Computed values

GGA-PBEsol predicts that trigonal KLiRhF6 [P312] has a net magnetization of 0.11 μ_B/atom.